Calculated properties

Crystal  Space group  System  Theory  Remark  Result  experimental value
CaYCuSe3  Cmcm  -  HSE06 + SOC  -  undoped thermopower S at 900 K with relaxation time inversely proportional to the DOS -418 μV/K  -
Nd(ClO4)3  P63/m  -  r2SCAN meta-GGA  -  max. phonon frequency 1309 cm-1; phonon band centre 502 cm-1; Θ_D from the first moment of the phonon DOS 964 K; width of the widest forbidden frequency range between phonon bands 337 cm-1; zero-point energy 93.4 meV atom⁻¹; c_v at 298 K 0.576 J g⁻¹ K⁻¹  -
Li₂VO₆P  Pna2₁  free carriers (electrons)  r2SCAN + SOC  The electrons are so heavy that they may hop rather than move in bands, which the calculation assumes  S (600 K, doping 1e+18 cm⁻³) -800 μV/K; S (600 K, doping 1e+19 cm⁻³) -602 μV/K; S (600 K, doping 1e+20 cm⁻³) -403 μV/K; S (600 K, doping 1e+21 cm⁻³) -203 μV/K  -
PtS₂ (platinum disulphide)  Fd3̄m  -  r2SCAN meta-GGA  -  formation enthalpy -0.4 eV per atom  PtS2 (P-3m1): formation enthalpy = -109.16 kJ/mol (298 K)